Calculated properties

formula; space group; method; result
AgAl; Pmmn; DFT (r2SCAN); minimum Ag–Al interatomic distance 2.75 Å
LaNiSn; C2/m; DFT (r2SCAN); "minimum Ni–Sn interatomic distance 2.57 Å; minimum La–Ni interatomic distance 2.71 Å"